Calculated properties

| formula | symmetry | case | theory | result |
|---|---|---|---|---|
| monoclinic BaLaScZrO₆ | #12 | - | r²SCAN, of the electrons alone, at long wavelengths | optical birefringence 0.062; refractive index (RI) 2.145 |
| monoclinic AlWO₄ | #12 | - | fully quasi-harmonic phonons in HSE06 (with r²SCAN's k-mesh correction) | full-QHA orientation-averaged linear expansion coefficient α_L at 300 K with the HSE06 hybrid functional 4.1 ×10⁻⁶ K⁻¹ |
| Nd3ScBi5 | P63/mcm | (11-20) surface | r²SCAN+rVV10 | work function 3.70 eV |
| rhombohedral AlCr₆Rh₃O₂₄ | #146 | - | r²SCAN+U | magnetic moment per atom 0.00 μ_B/atom |